mBEEF gives ZnTaNi2 (P4/mmm) a density of states within about 0.2 eV of the Fermi energy of 0.577 states/eV per atom and an average vF of 4.377 10⁵ m/s.